Simulation summary

one N atom replacing one O atom in a-InGaZnO4 at a reduced density of 5.24 g/cm³, O site, first coordination shell in the undefected structure: 2 Ga (1.81, 1.86 Å) + 1 Zn (2.00 Å) / HSE06 (relaxed in HSE06) (remark: a learned potential made the glass; not checked against measurements, and a related check on crystals missed; one site in one model) / (0/−1) thermodynamic transition level below the conduction band edge: 0.20 eV / (0/−1) thermodynamic transition level above the valence band edge: 2.45 eV